Calculated properties

- glassy ZnSnO3, reaction Zn-O + H2 → Zn-H + H-O of one molecule with one Zn-O bond, one typical reaction site, bond length 1.99 Å, first shell of the attacked Zn: 4 O, of the leaving O: 4 Zn at 90°, 109° and 113° to the bond: transition-state theory on r2SCAN+rVV10 (remark: not checked against measurements; a learned potential made the glass; other bonds change too; reducing the cations instead may be far more favourable; includes the molecule's move from another atom, where it may react more easily; a higher saddle may lie on the way; no tunnelling or back reaction) base-10 logarithm of the ZPE-inclusive rate prefactor in s⁻¹ at 25 °C 14.5, base-10 logarithm of the ZPE-inclusive rate prefactor in s⁻¹ at 400 °C 13.8, base-10 logarithm of the ZPE-inclusive rate prefactor in s⁻¹ at 900 °C 13.5
- amorphous SiOCN with 11% H (modelled as Si40O40N18C10H14), reaction Si-O + HCl → Si-Cl + H-O of one molecule with one Si-O bond, at one 1.6 Å bond picked as typical, with the attacked Si bonded to 4 O, and the leaving O to 2 Si at an angle of 142° to the bond: transition-state theory on r2SCAN+rVV10 (remark: not checked against measurements; the glass is a bond-switching model; the attacked bond doesn't fully break; no tunnelling or back reaction) base-10 logarithm of the ZPE-inclusive rate prefactor in s⁻¹ at 900 °C 11.8
- glassy Si2N2O, reaction Si-O + H2S → Si-SH + H-O of one molecule with one Si-O bond, one bond chosen as representative, 1.64 Å long, coordination 1 O + 3 N at the attacked Si and 2 Si at the leaving O, angle at that O 133°: transition-state theory on r2SCAN+rVV10 (remark: not checked against measurements; a learned potential made the glass; other bonds change too; includes the molecule's move from another atom, where it may react more easily; the attacked bond doesn't fully break; no tunnelling or back reaction) base-10 logarithm of the ZPE-inclusive rate prefactor in s⁻¹ at 25 °C 13.6, lg k at 400 °C (rate constant k in s⁻¹, reactant molecule already beside the bond) -2.6, base-10 logarithm of the ZPE-inclusive rate prefactor in s⁻¹ at 400 °C 13.4, lg k at 900 °C (rate constant k in s⁻¹, reactant molecule already beside the bond) 4.2, base-10 logarithm of the ZPE-inclusive rate prefactor in s⁻¹ at 900 °C 13.4
- amorphous SiO_x (x = 1.5) in a supercell of composition Si44O66, reaction Si-Si + H2 → Si-H + H-Si of one molecule with one Si-Si bond, one 2.36 Å bond screened for low saddle-point energy, nearest neighbours 2 O plus 2 Si for the attacked Si and 2 O plus 2 Si for the leaving Si, whose remaining bonds lie 97°, 115° and 117° from this one: transition-state theory on r2SCAN+rVV10 (remark: not checked against measurements; the glass is a bond-switching model; other bonds change too; the highest of 2 saddles; no tunnelling or back reaction) base-10 logarithm of the ZPE-inclusive rate prefactor in s⁻¹ at 25 °C 13.5, lg k at 400 °C (rate constant k in s⁻¹, reactant molecule already beside the bond) 2.1, log₁₀ of the pseudo-first-order rate constant per bond in s⁻¹, in equilibrium with gas at 1 bar and 400 °C -6.9, base-10 logarithm of the ZPE-inclusive rate prefactor in s⁻¹ at 400 °C 12.8, lg k at 900 °C (rate constant k in s⁻¹, reactant molecule already beside the bond) 6.3, log₁₀ of the pseudo-first-order rate constant per bond in s⁻¹, in equilibrium with gas at 1 bar and 900 °C -1.2
- glassy As2Se3, reaction Se-Se + HF → Se-F + H-Se of one molecule with one Se-Se bond, single bond picked as typical, 2.37 Å, attacked Se with Se/As neighbour counts 1/1, leaving Se with Se/As counts 1/1, angle 90° to the bond: transition-state theory on r2SCAN+rVV10 (remark: not checked against measurements; a learned potential made the glass; other bonds change too; no tunnelling or back reaction) base-10 logarithm of the ZPE-inclusive rate prefactor in s⁻¹ at 25 °C 13.7, lg k at 400 °C (rate constant k in s⁻¹, reactant molecule already beside the bond) -1.9, log₁₀ of the pseudo-first-order rate constant per bond in s⁻¹, in equilibrium with gas at 1 bar and 400 °C -6.3, base-10 logarithm of the ZPE-inclusive rate prefactor in s⁻¹ at 400 °C 12.7, lg k at 900 °C (rate constant k in s⁻¹, reactant molecule already beside the bond) 4.0, log₁₀ of the pseudo-first-order rate constant per bond in s⁻¹, in equilibrium with gas at 1 bar and 900 °C -1.1
- amorphous HfSiO4, reaction Si-O + NH3 → Si-NH2 + H-O of one molecule with one Si-O bond, at one 1.6 Å bond picked for a low transition state, with the attacked Si bonded to 4 O, and the leaving O to 2 Si at an angle of 130° to the bond: transition-state theory on r2SCAN+rVV10 (remark: not checked against measurements; a learned potential made the glass; other bonds change too; includes the molecule's move from another atom, where it may react more easily; the attacked bond doesn't fully break; no tunnelling or back reaction) base-10 logarithm of the ZPE-inclusive rate prefactor in s⁻¹ at 25 °C 15.4, base-10 logarithm of the ZPE-inclusive rate prefactor in s⁻¹ at 400 °C 14.1, base-10 logarithm of the ZPE-inclusive rate prefactor in s⁻¹ at 900 °C 13.7
- hydrogenated amorphous SiC with 42 atomic percent hydrogen (simulated as Si40C44H60), reaction Si-C + H2S → Si-SH + H-C of one molecule with one Si-C bond, one Si–C bond (1.9 Å, chosen for a low saddle-point energy), Si under attack 4-fold coordinated by C, leaving C 4-fold by Si at 84°, 104° and 136° to the bond: transition-state theory on r2SCAN+rVV10 (remark: not checked against measurements; the glass is a bond-switching model; rough, as the saddle's unstable mode wasn't resolved; no tunnelling or back reaction) base-10 logarithm of the ZPE-inclusive rate prefactor in s⁻¹ at 25 °C 12.2, lg k at 400 °C (rate constant k in s⁻¹, reactant molecule already beside the bond) 2.3, log₁₀ of the pseudo-first-order rate constant per bond in s⁻¹, in equilibrium with gas at 1 bar and 400 °C -6.5, base-10 logarithm of the ZPE-inclusive rate prefactor in s⁻¹ at 400 °C 12.3, lg k at 900 °C (rate constant k in s⁻¹, reactant molecule already beside the bond) 6.5, log₁₀ of the pseudo-first-order rate constant per bond in s⁻¹, in equilibrium with gas at 1 bar and 900 °C -1.6
- glassy WO3, reaction W-O + H2O → W-OH + H-O of one molecule with one W-O bond, single site chosen for a low-energy product: bond length 1.84 Å, W under attack with 4 O neighbors, departing O with 2 W neighbors and a bond angle of 122°: transition-state theory on r2SCAN+rVV10 (remark: not checked against measurements; a learned potential made the glass; other bonds change too; its cells are open ones, with large voids; no tunnelling or back reaction) base-10 logarithm of the ZPE-inclusive rate prefactor in s⁻¹ at 25 °C 14.5, base-10 logarithm of the ZPE-inclusive rate prefactor in s⁻¹ at 400 °C 13.3, base-10 logarithm of the ZPE-inclusive rate prefactor in s⁻¹ at 900 °C 12.9
- borosilicate glass with four B to 15 Si (modelled as Si30B8O72), reaction B-O + HCl → B-Cl + H-O of one molecule with one B-O bond, at one 1.37 Å bond picked as typical, with the attacked B bonded to 3 O, and the leaving O to 1 B and 1 Si at an angle of 131° to the bond: transition-state theory on r2SCAN+rVV10 (remark: not checked against measurements; the glass is a bond-switching model; the highest of 2 saddles; no tunnelling or back reaction) base-10 logarithm of the ZPE-inclusive rate prefactor in s⁻¹ at 900 °C 12.2